formula & symmetry & case & method & remark & result \\
\hline
ordered In$_{0.6}$Al$_{0.4}$P & R3m, rhombohedral & under uniaxial strain of +2.4% in the [0001] direction & DFT-PBEsol & - & elastic strain energy 5.048 meV atom⁻¹; longitudinal stress in uniaxial tension (+) or compression (−) 2.916 GPa \\
GeSSe & - & isolated sheet & DFT-HSE06 & doubtful: the step to a band edge, which was taken from another method's bands, may not hold here & electron affinity (EA) 5.65 eV \\